First-principles data

r2SCAN+rVV10 + transition-state theory with a kT/h prefactor run on regular Si-O bond near the interface of SiO2 on Si0.75Ge0.25(001) strained to Si, 0.6 Å into the Si0.75Ge0.25 from interface 1, total charge 0, reaction: Si-O + H2O → Si-OH + H-O (remark: one path at one site in one model; not checked against measurements) finished: log10 of the zero-point-corrected forward rate per second (at 125 °C) = -6.0, log10 of the zero-point-corrected forward rate per second (at 400 °C) = 2.0
r2SCAN+rVV10 + transition-state theory with a kT/h prefactor run on dangling bond on an N atom bonded to two Si and one Ga, near Si3N4/polar-GaN interfaces, 1.4 Å into the amorphous Si3N4 from interface 1, the Ga face, (0001), of GaN against Si3N4, total charge 0, reaction: N• + H2 → N-H + H (remark: one path at one site in one model; not checked against measurements) finished: log10 of the zero-point-corrected forward rate per second (at 125 °C) = 6.9, log10 of the zero-point-corrected forward rate per second (at 400 °C) = 9.6, log10 of the zero-point-corrected reverse rate per second (at 125 °C) = 8.5, log10 of the zero-point-corrected reverse rate per second (at 400 °C) = 10.5
HSE06 + transition-state theory with a kT/h prefactor run on near-interface dangling-bond defect on a Si atom bonded to three O atoms, in SiO2 on (001) silicon (model 2), 2.6 Å into the amorphous SiO2 from interface 1, total charge +1, reaction: Si-H + H on an anion → bare Si + H2 (remark: one path at one site in one model; the reactants have a lower arrangement; this method missed its lab check) finished: log10 of the zero-point-corrected forward rate per second (at 125 °C) = 0.9, log10 of the zero-point-corrected forward rate per second (at 400 °C) = 6.0
HSE06 + transition-state theory with a kT/h prefactor run on Si dangling bond with two Si and one O back bonds near the interface of Si(001) with a HfO2/SiO2 stack, 0.5 Å into the Si from interface 4, the lower (001) face of Si against SiO2, total charge +1, reaction: Si-H + H in a bond of the channel → bare Si + H2 (remark: one path at one site in one model; this method missed its lab check) finished: log10 of the zero-point-corrected forward rate per second (at 125 °C) = -1.6, log10 of the zero-point-corrected forward rate per second (at 400 °C) = 4.5, log10 of the zero-point-corrected reverse rate per second (at 125 °C) = 2.6, log10 of the zero-point-corrected reverse rate per second (at 400 °C) = 7.1
LC-ωPBE + transition-state theory with a kT/h prefactor run on an N dangling bond (backed by three Ga) near the interface of SiO2 on the polar faces of GaN, 1.0 Å into the GaN from interface 2, the N face, (000-1), of GaN against SiO2, total charge 0, reaction: N• + H2 → N-H + H (remark: one path at one site in one model; the reactants have a lower arrangement; not checked against measurements) finished: log10 of the zero-point-corrected forward rate per second (at 125 °C) = 7.7, log10 of the zero-point-corrected forward rate per second (at 400 °C) = 10.1
HISS + transition-state theory with a kT/h prefactor run on O vacancy near the interface of amorphous Al2O3 on cubic bixbyite In2O3(001), 0.0 Å into the bixbyite In2O3 from interface 1, total charge 0, reaction: the O vacancy + H2 → 2 H on its cations (remark: one path at one site in one model; not checked against measurements) finished: log10 of the zero-point-corrected forward rate per second (at 125 °C) = 2.2, log10 of the zero-point-corrected forward rate per second (at 400 °C) = 6.8, log10 of the zero-point-corrected reverse rate per second (at 125 °C) = -0.8, log10 of the zero-point-corrected reverse rate per second (at 400 °C) = 5.1
r2SCAN+rVV10 + transition-state theory with a kT/h prefactor run on C dangling bond (backed by three Si, a C adatom over a second-layer C) near the interface of nitrided SiO2 on the polar faces of 4H-SiC, 0.5 Å into the amorphous SiO2 from interface 1, the Si face, (0001), of 4H-SiC against nitrided SiO2, total charge 0, reaction: C• + H2 → C-H + H (remark: one path at one site in one model; the same calculation in HSE06 missed its lab check) finished: log10 of the zero-point-corrected forward rate per second (at 125 °C) = 9.4, log10 of the zero-point-corrected forward rate per second (at 400 °C) = 11.1, log10 of the zero-point-corrected reverse rate per second (at 125 °C) = 9.7, log10 of the zero-point-corrected reverse rate per second (at 400 °C) = 11.3
HISS + transition-state theory with a kT/h prefactor run on V_O defect in the interface region of a-Al2O3 on a-InGaZn4O7, 0.2 Å into the amorphous Al2O3 from interface 1, total charge +2, reaction: H in the O vacancy + H on a nearby anion → the vacancy + H2 (remark: one path at one site in one model; not checked against measurements) finished: log10 of the zero-point-corrected forward rate per second (at 125 °C) = -8.9, log10 of the zero-point-corrected forward rate per second (at 400 °C) = 0.3, log10 of the zero-point-corrected reverse rate per second (at 125 °C) = 8.8, log10 of the zero-point-corrected reverse rate per second (at 400 °C) = 10.7
r2SCAN+rVV10 + transition-state theory with a kT/h prefactor run on Ga dangling bond back-bonded to three N atoms near the interface of Si3N4 on the polar faces of Al0.25Ga0.75N, 0.6 Å into the Al0.25Ga0.75N from interface 1, the metal face, (0001), of Al0.25Ga0.75N against Si3N4, total charge 0, reaction: among the atoms of Ga• + HF, a step that breaks Al-H and N-H and forms H-H (remark: one path at one site in one model; a more direct path may be much lower; a carrier stays in the bands, so the reacting atoms have another charge; not checked against measurements) finished: log10 of the zero-point-corrected forward rate per second (at 125 °C) = 2.5, log10 of the zero-point-corrected forward rate per second (at 400 °C) = 7.0
r2SCAN + transition-state theory with a kT/h prefactor run on silicon dangling bond back-bonded to one silicon and two germanium atoms near the interface of HfO2/SiO2 on Si0.75Ge0.25(001) biaxially strained to match silicon, 0.6 Å into the Si0.75Ge0.25 from interface 4, the lower (001) face of Si0.75Ge0.25 against SiO2, total charge 0, reaction: Si-H + HF → Si-F + H2 (remark: one path at one site in one model; not checked against measurements) finished: log10 of the zero-point-corrected forward rate per second (at 125 °C) = -6.4, log10 of the zero-point-corrected forward rate per second (at 400 °C) = 1.7
r2SCAN + transition-state theory with a kT/h prefactor run on Ge dangling bond bonded to two O atoms and one Ge atom near the interface between GeO2 and Ge(001) in model 2, 1.1 Å into the amorphous GeO2 from interface 1, total charge 0, reaction: Ge• + H2 → Ge-H + H (remark: one path at one site in one model; not checked against measurements) finished: log10 of the zero-point-corrected forward rate per second (at 125 °C) = -2.5, log10 of the zero-point-corrected forward rate per second (at 400 °C) = 4.0
HSE06 + transition-state theory with a kT/h prefactor run on regular O atom near the interface of amorphous SiO2 on β-Ga2O3(-201), 5.8 Å into the amorphous SiO2 from interface 2, total charge +1, reaction: among the atoms of O-H, a step that breaks O-H and forms O-H (remark: one path at one site in one model; a more direct path may be much lower; not checked against measurements) finished: log10 of the zero-point-corrected forward rate per second (at 125 °C) = -6.1, log10 of the zero-point-corrected forward rate per second (at 400 °C) = 1.9, log10 of the zero-point-corrected reverse rate per second (at 125 °C) = -1.9, log10 of the zero-point-corrected reverse rate per second (at 400 °C) = 4.4